Simulation summary

When ThCr2Si2-type LaCo2P2 (space group I4/mmm) (+3% biaxial strain in the (110) plane, other dimensions held) is calculated with DFT (PBEsol), the mean NN distance is 2.395 angstrom, the minimum first-shell distance around P is 2.211 angstrom and the maximum first-shell P–neighbour separation r<sub>max</sub> is 2.211 angstrom.

We ran DFT (PBE) on Hf4AlN3 (space group P63/mmc) (+1.5% biaxial strain in the (0001) plane) and found that its atomic volume is 14 A^3/atom.

When niobium chromium aluminum carbide (NbCrAlC) (space group P6<sub>3</sub>mc) is calculated with DFT (r2SCAN), the atomic volume is 13 A^3/atom.

We ran r2SCAN+rVV10 on In2S3 (space group R-3m) (-1.5% biaxial strain in the (0001) plane) and found that its lowest zone-center optical phonon frequency (negative if imaginary) is -68.60 cm⁻¹.

We ran DFT (PBE) on CdSnSb2 (space group I-42d) and found that its C<sub>44</sub> is 22.07 GPa, its polycrystalline Poisson's ratio ν (Hill average) is 0.298, its longitudinal sound velocity v<sub>l</sub> (polycrystalline) is 3.309 km/s, its aggregate shear-wave velocity V<sub>S</sub> is 1.776 km/s and its Debye characteristic temperature from elastic data is 177.8 K.

When Lu2ScAlO6 (space group I4/m) is calculated with DFT (PBEsol), the electron effective mass is 0.92 m₀.

When Pb1 S1 Se1 Zn1 (space group P3m1) (at p = 2 GPa) is calculated with HSE06@PBE, the computed bandgap is 1.3 eV.

We ran PBE+D3(BJ) on WMoSe2Te2 (space group P-6m2) (-2.25% biaxial strain in the (0001) plane, other dimensions held) (remark: without LO-TO splitting) and found that its highest Γ-point phonon frequency is 344 cm⁻¹.

We ran PET-MAD-S 1.6 (machine-learned potential) on Ge1 Si2 Sn1 (space group P-4m2) (+1% equibiaxial strain in (001)) and found that its atomic volume is 25 A^3/atom.

We ran DFT (r2SCAN) on CoNi3Si4 (space group R3) (+2% uniaxial strain along [0001], other dimensions held) and found that its computed bandgap is 0.0 eV.

We ran vdW-DF-C09 on ruthenium tungsten oxide (RuWO<sub>5</sub>) (space group P4/mmm) and found that its magnetic moment is 0.2 μB per atom.

When EuRhTl intermetallic (space group Pnma) is calculated with PBE+U, the magnetic moment is 2.4 μB per atom.

When 1T-TaSe<sub>2</sub> (-3% equibiaxial strain in (0001)) is calculated with PBE+D3(BJ), the electronic DOS in a window of about ±0.2 eV centered on the Fermi energy is 0.445 states/eV per atom, the average electron speed at the Fermi level is 6.501 10⁵ m/s, the strain energy is 21.10 meV per atom and the mean in-plane stress (negative in compression) is -5.729 GPa.

We ran PET-OMat-S (machine-learned potential) on tin phosphide (SnP) (space group Fm-3m) (same cell size and shape as SnAs) and found that its Hill shear modulus is 30.97 GPa, its E<sub>Hill</sub> is 73.90 GPa, its C<sub>11</sub> is 96.42 GPa, its C<sub>12</sub> is 11.99 GPa and its C<sub>44</sub> is 25.13 GPa.

When potassium copper chromium nitride (KCuCrN<sub>2</sub>) (space group P-4m2) is calculated with optB88-vdW, the magnetic moment is 0.4 μB per atom.

We ran DFT (PBEsol) on Hf1 Se8 Si2 Zr1 (space group Pmm2) (at p = 7.5 GPa) and found that its cell length a is 3.445 angstrom, its cell parameter along the b axis is 5.005 angstrom, its cell parameter along the c axis is 13.96 angstrom, its crystallographic density D<sub>x</sub> is 6.607 g/cm^3, its mean NN distance is 2.460 angstrom and its mean distance between the selenium site and the 2 closest atoms is 2.477 angstrom.